{"compound": "TaNi5", "space_group": "Cmmm", "method": "EAM (force field)", "bulk modulus K [GPa]": 204}
{"compound": "LaCrCl6", "space_group": "Fm-3m", "method": "PBEsol", "bulk modulus K [GPa]": 42}
{"compound": "Y4NiRu3Ga", "space_group": "Cm", "method": "MACE-MPA-0 (machine-learned potential)", "bulk modulus K [GPa]": 96}
{"compound": "Hg2MgZnSe4", "space_group": "I-4", "method": "PET-OMat-S (machine-learned potential)", "bulk modulus K [GPa]": 45}
{"compound": "SrMg5In6", "space_group": "Cmmm", "method": "PET-OMat-S (machine-learned potential)", "remark": "doubtful: it relaxed to a cell whose proportions differ from the given one's by over 8%", "bulk modulus K [GPa]": 34}
{"compound": "NbIr5Ga4", "space_group": "P4/mmm", "method": "PBEsol", "bulk modulus K [GPa]": 254}
{"compound": "Ni6Co5Al", "space_group": "Immm", "method": "EAM (force field)", "bulk modulus K [GPa]": 159}
{"compound": "AlIn2As3", "space_group": "Cmc2_1", "method": "PET-OMat-S (machine-learned potential)", "bulk modulus K [GPa]": 54}
{"compound": "HfIrCoIn", "space_group": "Imm2", "method": "r2SCAN", "bulk modulus K [GPa]": 181}
{"compound": "Mg2Ag3In", "space_group": "Cmmm", "method": "PET-OMAD-S (machine-learned potential)", "bulk modulus K [GPa]": 71}
{"compound": "Ti10Ga6C", "space_group": "P-31m", "method": "SevenNet-l3i5 (machine-learned potential)", "bulk modulus K [GPa]": 108}
{"compound": "Sc3Ru3BP2", "space_group": "P-62m", "method": "SevenNet-0 (machine-learned potential)", "bulk modulus K [GPa]": 182}
{"compound": "YScGe2", "space_group": "Pmc21", "method": "PET-OMAD-S (machine-learned potential)", "bulk modulus K [GPa]": 87}
{"compound": "Pd2CuIn", "space_group": "I4/mmm", "method": "PET-OMat-S (machine-learned potential)", "bulk modulus K [GPa]": 135}
{"compound": "GdScO3", "space_group": "P2_1/m", "method": "MACE-MPA-0 (machine-learned potential)", "bulk modulus K [GPa]": 76}
{"compound": "Ti6PdSb", "space_group": "Pm-3", "method": "HSEsol", "bulk modulus K [GPa]": 148}
{"compound": "LaTlSeTe", "space_group": "R3m", "method": "PET-MAD-S 1.6 (machine-learned potential)", "bulk modulus K [GPa]": 28}
{"compound": "Ba3Sr3Mg2", "space_group": "Immm", "method": "PET-OMAD-S (machine-learned potential)", "bulk modulus K [GPa]": 12}
{"compound": "BaPtAuBiSb", "space_group": "P2_1/m", "method": "PET-OMat-S (machine-learned potential)", "bulk modulus K [GPa]": 65}
{"compound": "Ca2Rh2Zn", "space_group": "C2/c", "method": "PBEsol", "bulk modulus K [GPa]": 76}
{"compound": "Zr2TiIr2In3", "space_group": "Amm2", "method": "PBEsol", "bulk modulus K [GPa]": 141}
{"compound": "ScPt2Zn2Ga2", "space_group": "R-3m", "method": "PBEsol", "bulk modulus K [GPa]": 135}
{"compound": "Rb2K4SbBi", "space_group": "P-6m2", "method": "LDA", "bulk modulus K [GPa]": 14}
{"compound": "Zr6N6TeS2", "space_group": "P-31m", "method": "PBEsol", "bulk modulus K [GPa]": 160}